Calculated properties

ScAu₄Zn (P1̄) by optPBE-vdW -> mean density of states in a window of roughly ±0.4 eV centred on EF 0.388 states/eV per atom
paramontroseite vanadium dioxide (Pnma), +2% isotropic strain within the (001) plane by PBEsol+U -> mean density of states in a window of roughly ±0.4 eV centred on EF 0.125 states/eV per atom, DOS spin polarization near EF 99.99 %, highest spin moment of any atom 1.090 μB
NbAu₄ (C2/m) by WC -> mean density of states in a window of roughly ±0.4 eV centred on EF 0.762 states/eV per atom
ZrCu₂SiGe (Cmcm) by HSE -> mean density of states in a window of roughly ±0.4 eV centred on EF 0.228 states/eV per atom, Hill shear modulus 56.38 GPa, modulus of elasticity (Hill average) 149.0 GPa, largest normal-mode wavenumber at the simulation cell's Brillouin-zone center 445.9 cm⁻¹, ΔH_mix relative to ZrCu₂Si₂ (I4/mmm) and ZrCu₂Ge₂ (I4/mmm) 5.558 meV atom⁻¹, Poisson's ratio (Voigt–Reuss–Hill average) 0.321
Mg₂LaYZn₄In₂ (C222) by rev-vdW-DF2 -> mean density of states in a window of roughly ±0.4 eV centred on EF 0.538 states/eV per atom, ΔH_mix relative to MgLaZn₂In (I4̄m2) and MgYZn₂In (I4̄m2) 2.410 meV atom⁻¹
TiZr₂Zn₃ (P4/mmm) by DFT-LDA -> mean density of states in a window of roughly ±0.4 eV centred on EF 0.663 states/eV per atom
Sn5SiP6 (Cm) by r2SCAN+rVV10 -> mean density of states in a window of roughly ±0.4 eV centred on EF 0.065 states/eV per atom, ΔH_mix relative to SiP (R3m) and SnP (R3m) 19.25 meV atom⁻¹
Mn10PbSi (C2/m) by BEEF-vdW -> mean density of states in a window of roughly ±0.4 eV centred on EF 1.076 states/eV per atom, DOS spin polarization near EF -27.22 %, highest spin moment of any atom 3.417 μB
Ba₄Cu₃Au (P6̄m2) by HSE -> mean density of states in a window of roughly ±0.4 eV centred on EF 0.618 states/eV per atom, Hill shear modulus 7.94 GPa, modulus of elasticity (Hill average) 20.65 GPa, largest normal-mode wavenumber at the simulation cell's Brillouin-zone center 134.8 cm⁻¹, ΔH_mix relative to BaCu (P63/mmc) and BaAu (P63/mmc) -20.30 meV atom⁻¹, Poisson's ratio (Voigt–Reuss–Hill average) 0.301
V₃MoS₅Se₃ (P3m1) by optB86b-vdW -> mean density of states in a window of roughly ±0.4 eV centred on EF 0.396 states/eV per atom, DOS spin polarization near EF -18.09 %, highest spin moment of any atom 0.779 μB
HfZrPt₄Ni₂ (I4/mmm) by SG4 -> mean density of states in a window of roughly ±0.4 eV centred on EF 0.324 states/eV per atom, largest normal-mode wavenumber at the simulation cell's Brillouin-zone center 223.6 cm⁻¹
HfNb2Au9 (P-3m1) by r2SCAN+D3(BJ)-ATM (remark: doubtful: a missing or small moment may come from starting with too little spin, or none) -> mean density of states in a window of roughly ±0.4 eV centred on EF 1.305 states/eV per atom
NaLaVO₄ (P4/nmm) by GGA-PBEsol (remark: not the ground state) -> mean density of states in a window of roughly ±0.4 eV centred on EF 0.460 states/eV per atom, DOS spin polarization near EF 67.49 %, highest spin moment of any atom 0.561 μB
AlPb (P4/mmm) by GGA-PBEsol (remark: doubtful) -> mean density of states in a window of roughly ±0.4 eV centred on EF 0.532 states/eV per atom
Nb4CuIn (I422) by DFT-LDA -> mean density of states in a window of roughly ±0.4 eV centred on EF 0.944 states/eV per atom
Rh₃Pd₃Zn₃InGa₂ (Cmm2) by DFT-LDA -> mean density of states in a window of roughly ±0.4 eV centred on EF 0.359 states/eV per atom
Sn2SiC (P3m1) by DFT-LDA -> mean density of states in a window of roughly ±0.4 eV centred on EF 0.206 states/eV per atom
Y₄HfZrN₆ (C2/m), -1.2% isotropic strain within the (001) plane by AM05 -> mean density of states in a window of roughly ±0.4 eV centred on EF 0.187 states/eV per atom
ZrCoZnIn (F4̄3m) by GGA-PBEsol -> mean density of states in a window of roughly ±0.4 eV centred on EF 0.517 states/eV per atom
BaLaZnIn₃ (P3m1) by GGA-PBEsol -> mean density of states in a window of roughly ±0.4 eV centred on EF 0.431 states/eV per atom, Hill shear modulus 27.90 GPa, modulus of elasticity (Hill average) 67.18 GPa, largest normal-mode wavenumber at the simulation cell's Brillouin-zone center 159.2 cm⁻¹, Poisson's ratio (Voigt–Reuss–Hill average) 0.204, aggregate compressional wave velocity VP 3.364 km s⁻¹
ScMnNiRh (Pmmm) by HSE -> mean density of states in a window of roughly ±0.4 eV centred on EF 0.163 states/eV per atom, DOS spin polarization near EF 47.78 %, largest normal-mode wavenumber at the simulation cell's Brillouin-zone center 289.2 cm⁻¹, highest spin moment of any atom 4.251 μB, ΔH_mix relative to ScMnRh₂ (P4/mmm) and ScMnNi₂ (P4/mmm) -47.15 meV atom⁻¹
MgNbPt2 (Cmmm) by r2SCAN+SOC -> mean density of states in a window of roughly ±0.4 eV centred on EF 0.399 states/eV per atom
SrMg₆Ga₂ (P4/mmm) by r²SCAN -> mean density of states in a window of roughly ±0.4 eV centred on EF 0.352 states/eV per atom
CdGa₂ (I4₁/amd) by r²SCAN -> mean density of states in a window of roughly ±0.4 eV centred on EF 0.375 states/eV per atom, largest normal-mode wavenumber at the simulation cell's Brillouin-zone center 225.3 cm⁻¹